| compound | method | remark | log10 k$_{des}$ (s⁻¹) at 200 °C | log10 k$_{des}$ (s⁻¹) at 300 °C | log10 k$_{des}$ (s⁻¹) at 400 °C |
|---|---|---|---|---|---|
| MoO$_{2}$F$_{2}$ adsorbed on the Mo(321) surface | detailed balance with unit sticking on r²SCAN+rVV10//rev-vdW-DF2 | the same calculation in rev-vdW-DF2 missed its lab check on binding energies; some starts fell apart, so it may be short-lived | -43.6 | -32.8 | -25.3 |